| compound | space group | system | method | remark | result |
|---|---|---|---|---|---|
| CdGeN2 (cadmium germanium nitride) | - | film, in (010) orientation,, around 14 Å in thickness, indices relative to the ordered structure's axes | DFT-r2SCAN | - | ionization energy 6.0 eV |
| Cd2Zn3S5 | Cm | (010) surface, 7.8 Å film | HISS | - | calculated band gap 3.6 eV |
| intermetallic Mg3Y4Bi | R-3m | (11-20)-oriented surface, slab thickness = 13.3 Å | HSE12s | - | density of states within about 0.2 eV of the Fermi level 0.806 states/eV per atom |
| intermetallic SrHfPd2 | P4/mmm | neutral hafnium antisite on the palladium site (Hf_{Pd}), 32-atom cell, μi = μi(pure element) | AM05 | doubtful: it includes the strain energy of another functional's geometry | defect formation energy 3.1 eV |
| Na2PbGeCl6 | R3 | - | DFT-PBEsol | doubtful | mean electron mass 0.81 m_e |
| In5Ga3P8 (indium gallium phosphide) | Cm | neutral vacancy on the indium sublattice (V_{In}) (site 3 of 5), 32-atom host supercell | r²SCAN+rVV10 | - | calculated widest gap near the Fermi level 1.066 eV; calculated gap between filled and empty levels 0.000 eV |
| Ti4Ag3Au5 | Imm2 | - | OFR2 | - | density of states within about 0.4 eV of the Fermi level 0.436 states/eV per atom |
| BaSrCd3Hg | R3m | - | rMS-RPBEl | - | density of states within about 0.4 eV of the Fermi level 0.666 states/eV per atom |
| B4P3As | P3m1 | - | DFT-HSE06 | - | energy of formation -0.4 eV/atom |
| intermetallic Sc6MnBi2 | P-62m | silicon-for-bismuth substitution (Si_{Bi}), 16.7% Si doping | HSE12s | - | density of states within about 0.4 eV of the Fermi level 0.586 states/eV per atom |
| La2Ni3Si2 (lanthanum nickel silicide) | C2/m | (1 1 0)-oriented surface, slab thickness = 10.4 Å | DFT-HSE06 | - | density of states within about 0.2 eV of the Fermi level 0.436 states/eV per atom |
| InAl2N2P | Cm | neutral vacancy on the nitrogen sublattice (V_{N}) (site 3 of 4), 36-atom cell, μi = μi(pure element) | DFT-PBEsol | - | defect formation energy 3.2 eV |